Computed values

Crystal	Space group	Theory	Remark	Result
Cs2V2Br5Cl	Amm2	LDA	not the ground state; doubtful: the gap is so narrow that the bands may be inverted	electron band mass 1.63 m_0
tetragonal GaInRbCsO4	I-4, no. 82	HSE06	-	calculated Eg 3.91 eV
monoclinic Cs3Fr3H2Cl4	C2/m, no. 12	PET-MAD-S 1.6 (machine-learned potential)	-	VRH shear modulus G 5.22 GPa; polycrystalline Young's modulus (Hill) 13.41 GPa; νH 0.284; longitudinal wave speed cL in a polycrystal 2.041 km/s; polycrystalline shear wave velocity 1.121 km/s; Debye temperature derived from elastic moduli 108.5 K
tetragonal ZnSr4O5	I4/mmm, no. 139	WC	doubtful: it includes the strain energy of another functional's geometry	E_f -2.43 eV/atom